{"compound": "GaSb:Cd (F-43m, [Cd] = 1.1×10²¹ cm⁻³, 6.25% of the Ga sublattice)", "system": "neutral dopants in a periodic supercell, lattice constants fixed at the undoped r2SCAN+rVV10 values, without SOC", "method": "TASK on r²SCAN geometries", "remark": "not checked against measurements", "EV(doped) − EV(undoped) with the host cores aligned [eV]": 0.167, "spectral weight PKm(k) of the valence band edge state [%]": 95, "Cd contribution to the valence band maximum [%]": 2.8, "CBM energy of the doped crystal relative to the pristine CBM, after alignment at the host cores [eV]": 0.140, "unfolded spectral weight of the conduction band minimum [%]": 91, "Cd-projected weight of the conduction-band edge [%]": 0.8}
{"compound": "α-Ga2O3 (R-3c) doped with Nb on 1.56% of the Ga sites (6.5×10²⁰ cm⁻³)", "system": "periodic charge-neutral doping, pristine r2SCAN lattice constants, SOC not included", "method": "r²SCAN", "remark": "not checked against measurements; dopant states pin the Fermi level, so the carrier count is an estimate", "EV(doped) − EV(undoped) with the host cores aligned [eV]": -0.019, "spectral weight PKm(k) of the valence band edge state [%]": 98, "Nb contribution to the valence band maximum [%]": 0.1, "VB edge exchange splitting (minority spin minus majority spin) [eV]": 0.003, "CBM energy of the doped crystal relative to the pristine CBM, after alignment at the host cores [eV]": 0.049, "unfolded spectral weight of the conduction band minimum [%]": 98}